tetragonal Ti₂WCu intermetallic (space group P4/mmm)
functional: HSE06
calculated energy gap: 0.0 eV

tetragonal rubidium iron selenide RbFeSe₂ (space group I4̄m2)
functional: HISS
remark: not the ground state; doubtful: the cell isn't fully relaxed
calculated energy gap: 1.2 eV